DFT results

Compound  Space group  Method  Result
IrBaK2O5  Immm  DFT-r2SCAN  me*[100] 1.0 m0; electron effective mass along the b axis 8.3 m0
C9H7N3  P-1  r2SCAN+rVV10  electron mass 7° off the c-axis 1.0 m0; me* at 14° from a 3.8 m0; me* at 16° from the (010) plane normal 5.3 m0